a bilayer of PtSSe (S-Pt-Se from the bottom) on HfS2 sliding from AbC AbC to AbC BcA stacking (sites lettered from the bottom, anions in capitals, strained to a common lattice) was studied in LDA (remark: not checked against measurements), where its peak shear stress τ$_{max}$, sliding from the AbC AbC stacking equals 863 MPa.
Within optB86b-vdW, R-stacked bilayer WS$_{2}$ sliding from the AbA BcB to the AbA CaC configuration (strain: +1% biaxial, stacking order: bottom → top, anions: uppercase) (remark: not checked against measurements) is found to have an interlayer shear strength of 469 MPa.
a parallel MgCl$_{2}$-on-PtSe$_{2}$ heterobilayer sliding from the AbC AbC to the AbC BcA configuration (stacking notation starts at the bottom, capitals mark anions, common in-plane lattice imposed on the layers) was studied in LDA (remark: not checked against measurements), where its peak interlayer shear stress (out of AbC BcA stacking) equals 268 MPa.
Within r²SCAN+rVV10, a parallel bilayer of CdI2-type ZnBr2 on SnS2 sliding from AbC AbC to AbC BcA stacking (stacking notation starts at the bottom, capitals mark anions, common in-plane lattice imposed on the layers) (remark: not checked against measurements; the shear stress is rough) is found to have a peak shear stress τ$_{max}$, sliding from the AbC AbC stacking of 269 MPa.
Within r²SCAN+rVV10, a bilayer of BiTeBr (Te-Bi-Br from the bottom) on BiTeBr (Br-Bi-Te from the bottom) sliding from AcB CbA to AcB AcB stacking (registry given bottom first, anions in caps) (remark: not checked against measurements) is found to have a peak interlayer shear stress (out of AcB AcB stacking) of 339 MPa.
Within LDA, a bilayer of GaSe-type Ga2SeTe (Se-Ga-Ga-Te from the bottom) sliding from AbbA BaaB to AbbA CbbC stacking (sites lettered from the bottom, anions in capitals) (remark: not checked against measurements) is found to have a peak interlayer shear stress (out of AbbA CbbC stacking) of 355 MPa.
Within r²SCAN+rVV10, a bilayer of GaSe-type Ga2SSe (S-Ga-Ga-Se from the bottom) on GaS sliding from AbbA BccB to AbbA CaaC stacking (stacking notation starts at the bottom, capitals mark anions, common in-plane lattice imposed on the layers) (remark: not checked against measurements; the shear stress is rough) is found to have a peak interlayer shear stress (out of AbbA BccB stacking) of 303 MPa.